Task: estimate the PET-MAD-S 1.6 (machine-learned potential) result for the Ti-Rh-Pt compound Ti₅Rh₄Pt in P4/mmm.
Answer: volume 15.0 Å³ per atom

Task: estimate the DFT-HSE06 result for Ga3Al2N2SbP2 in Cm (remark: doubtful: it includes the strain energy of another functional's geometry).
Answer: formation energy -0.39 eV per atom

Q: What does DFT-r2SCAN give for a lead atom occupying a titanium lattice site (Pb(Ti)) in Ti₂GaC MAX phase (1 of 16 replaced)?
A: The lattice constant a is 3.091 Å, the lattice constant c is 13.46 Å, the mean distance from the doped site to its 3 nearest neighbours is 2.534 Å and the change in volume per atom is 2.313 %.

Q: What does TASK give for a gold atom occupying a zinc lattice site (Au(Zn)) in AgZn₂AlS₄ (silver zinc aluminum sulfide) in I4̄2m (1 of 8 replaced)?
A: The net spin moment of the cell is 0.992 μB and the largest spin moment on one atom is 0.238 μB.

Task: estimate the DFT-HSE06 result for a (112̄0)-oriented surface of Ti₂In₂N (titanium indium nitride) in R3̄m (10.9 Å slab).
Answer: density of states within about 0.2 eV of the Fermi level 0.422 states/eV per atom

Task: estimate the DFT-HSE06 result for a zinc atom occupying a manganese lattice site (Zn(Mn)) in Mn₂VPO₇ in Cm (1 of 8 replaced).
Answer: calculated widest gap near the Fermi level 2.057 eV, calculated gap between filled and empty levels 2.057 eV, net spin moment of the cell 35 μB and largest spin moment on one atom 4.545 μB

Q: What does DFT-PBEsol give for Li₂GeS₃ in Imm2?
A: The lattice constant a is 3.684 Å, the lattice constant b is 11.50 Å, the lattice constant c is 5.681 Å, the density is 2.521 g/cm³, the mean distance to the nearest neighbour is 2.266 Å and the mean distance from Ge to its 4 nearest neighbours is 2.256 Å.

Task: estimate the PET-MAD-S 1.6 (machine-learned potential) result for a tantalum atom occupying a zirconium lattice site (Ta(Zr)) (site 1 of 2) in Zr₃MoRu₂Si₃ (zirconium molybdenum ruthenium silicide) in Cm (1 of 9 replaced).
Answer: substitution energy 0.78 eV

Q: What does SG4 give for a (001)-oriented surface of Au-In-Bi compound Au₃In₂Bi₂ in C2/m (11.5 Å slab) (remark: doubtful: it includes the strain energy of another functional's geometry)?
A: The surface energy is 0.35 J/m².

Task: estimate the M05 result for zircon-type YVO₄.
Answer: calculated band gap 5.49 eV
Experiment gives YVO4 (I41/amd) a band gap of 3.5 eV.

Task: estimate the PET-OMAD-S (machine-learned potential) result for Cd₃Zn₃S₄Se₂ in C2.
Answer: lowest optical phonon at the zone centre (negative if imaginary) 54.90 cm⁻¹

Q: What does DFT-r2SCAN give for a cadmium atom occupying a nickel lattice site (Cd(Ni)) in γ-Ni₂SiO₄ (1 of 8 replaced) (remark: doubtful)?
A: The substitution energy is 0.67 eV.

Q: What does r²SCAN-L give for a lead atom occupying a silicon lattice site (Pb(Si)) in Hf₃Si₂ (hafnium silicide) in P4/mbm (1 of 12 replaced) (remark: doubtful: it includes the strain energy of another functional's geometry)?
A: The substitution energy is 2.77 eV.

Task: estimate the DFT-HSE06 result for a scandium atom occupying a calcium lattice site (Sc(Ca)) in cubic inverse perovskite Ca₃GeO (1 of 24 replaced) (remark: doubtful).
Answer: net spin moment of the cell 1 μB and largest spin moment on one atom 0.302 μB

Task: estimate the r²SCAN+D3(BJ) result for a 2D sheet of WSSe in Pnma (3 layers thick).
Answer: ionization energy 5.17 eV

Task: estimate the DFT-PBEsol result for La₂ScTe₂S₂(100) in I4/mmm (11.9 Å slab) (remark: doubtful).
Answer: density of states within about 0.2 eV of the Fermi level 0.464 states/eV per atom

Q: What does DFT-PBEsol give for a (0001)-oriented slab of Au₃Sb₂ (gold antimonide) (ca. 8 Å thick, outermost gold exchanged for copper)?
A: The work function is 4.01 eV.

Q: What does DFT-r2SCAN give for neutral antisite scandium on the cobalt sublattice (Sc(Co)) in Sc-Co-Au compound Sc₃CoAu₂ in P4/mmm (supercell size: 24 atoms)?
A: The density of states within about 0.4 eV of the Fermi level is 0.680 states/eV per atom, the spin polarisation near the Fermi level is -1.04 %, the net spin moment of the cell is 1.196 μB and the largest spin moment on one atom is 1.411 μB.

Q: What does DFT-HSE06 give for Ta3V2C5 in I4/mmm (remark: doubtful: it includes the strain energy of another functional's geometry)?
A: The formation energy is -0.61 eV per atom.

Q: What does DFT-r2SCAN give for a neutral aluminum monovacancy (V(Al)) in CuAlSe₂ (copper aluminum selenide) in P4₂/m (32-atom cell, chemical potentials of the pure elements) (remark: doubtful: the cell, or its vacuum, may be too small for this result)?
A: The formation energy is 3.34 eV.

Q: What does DFT-PBEsol give for an arsenic atom occupying a selenium lattice site (As(Se)) (site 4 of 6) in Cu₃GaAl₂Se₆ (copper gallium aluminum selenide) in C2 (1 of 12 replaced)?
A: The substitution energy is 1.27 eV.

Task: estimate the HSE03 result for a sheet of Hf4ZrSe8Te2 in Cm (1 layer).
Answer: calculated band gap 0.37 eV

Task: estimate the SevenNet-0 (machine-learned potential) result for a neutral Cd vacancy (next to 3 S and 1 Se) in Cd5ZnS4Se2 in Pmm2 (24-atom cell, from the pure elements).
Answer: formation energy 3.36 eV

Q: What does DFT-PBEsol give for the (010) surface of CaRuGa2 in Pnma (10.2 Å film)?
A: The calculated band gap is 0.00 eV.

Q: What does DFT-HSE06 give for a cadmium atom occupying a lithium lattice site (Cd(Li)) in Li₂SrSnSe₄ (lithium strontium tin selenide) in I4̄2m (1 of 8 replaced) (remark: doubtful: it includes the strain energy of another functional's geometry)?
A: The substitution energy is 2.81 eV.

Q: What does DFT-HSE06 give for BaCrO₄ (barium chromium oxide) in Cmcm?
A: The calculated band gap is 4.15 eV.
Experimentally, BaCrO4 (Pnma) has a band gap of 2.63 eV.

Q: What does DFT-r2SCAN give for CdIn₂S₂Se₂ in C2?
A: The lattice constant a is 8.187 Å, the lattice constant b is 11.38 Å and the lattice constant c is 5.811 Å.

Task: estimate the MS1 result for Sc₃Se₂S₂ in P1̄.
Answer: calculated band gap 0.00 eV

Q: What does r²SCAN+D3(BJ) give for an aluminum atom occupying a germanium lattice site (Al(Ge)) (next to 1 Ge and 3 P) in Ge₃AsP₂ in C2/m (1 of 18 replaced)?
A: The lattice constant a is 15.49 Å, the lattice constant b is 3.687 Å, the lattice constant c is 9.492 Å, the mean distance from the doped site to its 4 nearest neighbours is 2.392 Å and the change in volume per atom is -2.255 %.

Task: estimate the MS-B86bl result for TiMo₂TaSi₄ (titanium molybdenum tantalum silicide) in Pmm2.
Answer: density of states within about 0.4 eV of the Fermi level 0.452 states/eV per atom

Q: What does DFT-PBEsol give for UAs₂ (uranium arsenide) in P4/nmm?
A: The magnetic moment is 0.44 μB per atom.

Q: What does optB88-vdW give for the (110) surface of LiBa2RuO6 in Fm-3m (11.3 Å film) (remark: doubtful: it includes the strain energy of another functional's geometry)?
A: The surface energy is 0.98 J/m².